Computed values

[PET-MAD-S 1.6 (machine-learned potential)] Mg₂Ni₃Si (R3̄m), -2% strain applied along the [0001] axis: energy relative to the unstrained cell = 4.112 meV/atom, uniaxial stress, positive in tension = -5.082 GPa
[r²SCAN+D3(BJ)] BTe (P3̄m1): onset of strong absorption (10 per μm) = 2.980 eV, reflectance at 589 nm = 29.30 %, refractive index at 589 nm = 3.361, extinction coefficient at 589 nm = 0.000, refractive index at 193 nm = 1.894, extinction coefficient at 193 nm = 2.491
[MACE-MPA-0 (machine-learned potential)] Li₅SbO₄ (C2/m): lowest optical phonon at the zone centre (negative if imaginary) = -211.6 cm⁻¹
[DFT-PBEsol] Co₃Ga₂In₂ (R3̄m), +0.75% (101̄0) biaxial strain: density of states within about 0.2 eV of the Fermi level = 0.858 states/eV per atom, energy relative to the unstrained cell = 1.090 meV/atom, mean in-plane stress, positive in tension = 1.700 GPa
[PET-OMat-S+D3(BJ) (machine-learned potential)] SnHfBr₆ (C2/m) (remark: without LO-TO splitting): top optical phonon = 199 cm-1
[hybrid DFT (HSE06)] InAl₆P₂As₅ (Imm2): calculated band gap = 2.0 eV
[hybrid DFT (HSE06)] Nb₅VCoAg (Pmm2): density of states within about 0.2 eV of the Fermi level = 0.712 states/eV per atom
[MN15] NaCaLuH6 (P-6), +1.6% biaxial strain in the (11-20) plane, other dimensions held: calculated band gap = 5.9 eV
[hybrid DFT (HSE06)] Ni3PtAg5 (Imm2), no spin (remark: doubtful: it includes the strain energy of another functional's geometry): energy relative to the ferromagnetic start = 566.3 meV per Ni atom
[rev-vdW-DF2] Zr₂Hf₂PtSe₁₀ (P3m1), -1.5% strain applied along the [112̄0] axis: energy relative to the unstrained cell = 1.962 meV/atom, uniaxial stress, positive in tension = -1.703 GPa
[SCAN] YbFCl (P4/nmm), at 3 GPa (remark: 4f levels left out): hole mass (harmonic mean over directions) = 1.196 m_e, median energy of the optical transitions = 11.44 eV
[HSE12s] Zr₄Ti₂MoBi (Amm2): volume = 21 Å³/atom